When the point defect Mo_{Al} in AlSb (aluminum antimonide) (+1 charge state with 2 unpaired e⁻) is calculated with DFT (PBEsol), the distance from Mo to Sb (the 4 nearest Sb) is 2.64 Å and the stretching force constant between Mo and Sb (the 4 nearest Sb) is 7.6 eV/Å².